Simulation summary

[r2SCAN+rVV10] Ga2SnPbSe2 [R3m]: calculated band gap = 0.00 eV
[HSE03] YB [Cmcm]: calculated band gap = 0.00 eV
[HSE06] tetragonal Mo₃Nb₂Zr [P4/mmm], on the lattice of TiNb2Mo3: calculated band gap = 0.00 eV
[WC] rhombohedral Mo₃V₄ [R3̄m]: calculated band gap = 0.00 eV
[HSE12] cubic IrSrRbH₆ [F4̄3m]: calculated band gap = 4.87 eV
[HSE06] trigonal Hg₂Cd₃MgTe₆ [P3m1], +3.6% uniaxial strain along [1-100], other dimensions held: calculated band gap = 0.72 eV
[GW (G0W0@PBE)] rock-salt NaBr [Fm-3m], -2% uniaxial strain along [110]: calculated band gap = 6.72 eV; vs observed: unstrained NaBr (Fm-3m): band gap = 7.7 eV (single crystal)
[HSE06] tetragonal Nb₄Ta [I4/mmm], on the lattice of TaMo4: calculated band gap = 0.00 eV
[HSE06] monoclinic SnZnS₂ [C2/m]: calculated band gap = 0.44 eV
[HSE06] orthorhombic MoHf₂N [Immm]: calculated band gap = 0.00 eV
[HSE06] trigonal PtCo₂Mn₉ [P3̄m1]: calculated band gap = 0.00 eV
[AM05] Na2PbSnCl6 [R3], -3% uniaxial strain along [0001], other dimensions held: calculated band gap = 3.10 eV